First-principles data

one Sn_Ti substitutional defect at 2.2 Å depth under the TiN(100) surface was studied in rev-vdW-DF2, where its height of Sn above the clean surface's top atoms equals -2.13 Å, its displacement of Sn from the lattice site equals 0.07 Å, its distance from Sn to the nearest N equals 2.14 Å, its distance from Sn to the nearest Ti equals 2.97 Å, its Bader charge of Sn equals 1.96 e and its largest displacement of a host atom equals 0.09 Å.